bare Rh(111), I atom (bonded to Ti, and to 2 Rh of the surface) of intact adsorbed TiI4, coverage 1.01 per nm² by RPBE ΔSCF on r2SCAN+rVV10 geometries (remark: its lab check passed, but had no case like this; partly dissociated, with a bond stretched by over 18%; at best metastable, as a reacted form is lower) -> core-level I 3d5/2 binding energy (from the Fermi level, calibrated to one measured line) 619.86 eV
AlN(10-10) (clean surface), I atom (in H2ISi; bonded to Si, and to Al of the surface) of reacted SiH2I2 (split into H2ISi (on Al and N) and I (on Al)), adsorbate coverage of 1.08 per nm² by HSE06 ΔSCF on r2SCAN+rVV10 geometries (remark: its lab check passed, but had no case like this; other products may be lower) -> core-level I 3d5/2 binding energy (from the vacuum level of the adsorbate-free surface, calibrated to one measured line) 625.29 eV
Ir(111), with a quarter layer of O in fcc hollows (2×2), I atom (in I3Ti; bonded to Ti) of reacted TiI4 (split into I3Ti (on Ir and O) and I (on Ir)), coverage 0.98 per nm² by RPBE ΔSCF on r2SCAN+rVV10 geometries (remark: its lab check passed, but had no case like this; other products may be lower) -> core-level I 3d5/2 binding energy (from the Fermi level, calibrated to one measured line) 618.58 eV